First-principles data

compound & symmetry & case & functional & result \\
\hline
LaYO3 & R3c & compare: mixture & LDA against the same mixture & ΔE$_{LDA}$ vs. competing-phase mixture 39 meV per atom \\
Fe$_{2}$RbF$_{7}$ & Pmc2$_{1}$ & transition: Néel & r2SCAN+U fit to orders & Weiss temperature θ from a fit to spin-configuration energies -452 K; magnon bandwidth from energy mapping 45 meV; magnon speed from a fit to the energies of magnetic configurations 16.7 km s⁻¹ \\
chalcopyrite ZnSiP2 & I-42d & - & r2SCANh & mean atomic volume 19 Å³ per atom \\
CsAgCdTe2 & I-4m2 & - & r2SCAN+rVV10 & E$_{f}$ -0.7 eV/atom \\